{"formula": "BiSbTe2O7", "sg": "C2/c", "xc": "DFT-r2SCAN", "reciprocal of the direction-averaged inverse hole effective mass [m_0]": 1.375, "energy difference ΔE with respect to the C2 ordered configuration [meV atom⁻¹]": 6.900}
{"formula": "magnesium lead fluoride Mg2PbF6", "sg": "P-31m", "xc": "DFT (LDA)", "Debye temperature from elastic constants [K]": 354.3}